First-principles data

Nb_5 cluster on the clean α-Al2O3(0001) surface, lowest form found, unreacted with the surface by r2SCAN+rVV10 (remark: this method missed its lab check; the flat form isn't level) -> binding energy per atom against isolated adatoms (positive if bound) 1.64 eV, energy to detach one atom as an isolated adatom 2.30 eV, energy per atom relative to the bulk metal 1.95 eV, binding energy per atom against free atoms (positive if bound) 4.81 eV, energy to split into adsorbed clusters of 3 and 2 atoms 2.94 eV
a 2-atom Ti cluster on β-Si3N4(10-10) with 4.5 NH2 and 4.5 NH per nm², lowest form found, unreacted with the surface by r2SCAN+rVV10 (remark: this method missed its lab check; may include a change of the surface itself; rests on an intact structure that is metastable against reacting with the surface; the flat form isn't level) -> binding energy per atom against isolated adatoms (positive if bound) 0.47 eV, energy to detach one atom as an isolated adatom 0.93 eV
a 6-atom Zn cluster on bare RuO2(110), lowest form found, unreacted with the surface by r2SCAN+rVV10 (remark: this method missed its lab check; the slab's magnetism may be an artefact; a cluster changed between flat and heaped in this method) -> binding energy per atom against isolated adatoms (positive if bound) 0.60 eV, energy to detach one atom as an isolated adatom 0.66 eV, energy per atom relative to the bulk metal -0.19 eV, binding energy per atom against free atoms (positive if bound) 1.88 eV, energy to split into adsorbed clusters of 4 and 2 atoms -0.11 eV, energy to split into adsorbed clusters of 3 and 3 atoms 0.49 eV
5-atom Mo cluster on bare hexagonal La2O3(0001), lowest form found, unreacted with the surface by GGA-PBEsol (remark: the same calculation in r2SCAN+rVV10 missed its lab check) -> binding energy per atom against isolated adatoms (positive if bound) 3.36 eV, energy per atom relative to the bulk metal 2.62 eV, binding energy per atom against free atoms (positive if bound) 4.50 eV, energy to split into adsorbed clusters of 3 and 2 atoms 3.18 eV
cluster of 2 Mn atoms on the clean β-Mo2N(001) surface, lowest form found, unreacted with the surface by RPBE (remark: the same calculation in r2SCAN+rVV10 missed its lab check) -> binding energy per atom against isolated adatoms (positive if bound) 0.09 eV, energy to detach one atom as an isolated adatom 0.18 eV, binding energy per atom against free atoms (positive if bound) 2.36 eV
ZrN(100)-supported Bi_3 cluster (bare support), lowest form found, unreacted with the surface by GGA-PBEsol (remark: the same calculation in r2SCAN+rVV10 missed its lab check) -> binding energy per atom against isolated adatoms (positive if bound) -0.06 eV, energy to detach one atom as an isolated adatom 0.29 eV, binding energy per atom against free atoms (positive if bound) 3.03 eV
a 4-atom Ti cluster on monolayer WS2, lowest form found, unreacted with the surface by GGA-PBEsol (remark: the same calculation in r2SCAN+rVV10 missed its lab check; the intact adatom is only metastable) -> binding energy per atom against isolated adatoms (positive if bound) 1.57 eV
TaC(100)-supported Mn_2 cluster (bare support), lowest form found, unreacted with the surface by r2SCAN+rVV10 (remark: this method missed its lab check) -> binding energy per atom against isolated adatoms (positive if bound) 0.44 eV, energy to detach one atom as an isolated adatom 0.89 eV, binding energy per atom against free atoms (positive if bound) 2.63 eV